Calculated properties

| formula | system | functional | remark | portion of the band attributable to the stated motion [%] |
|---|---|---|---|---|
| clean monoclinic HfO2(-111) surface | band of the rock of CH3 bonded to N (the 2nd highest in wavenumber of 3 such; 3 modes per cell) at the reacting site after the step SiMe3(NMe2) → SiMe3* + NMe2*, 1.3 nm² cell | r2SCAN+rVV10 | the product may have lower forms | 71 |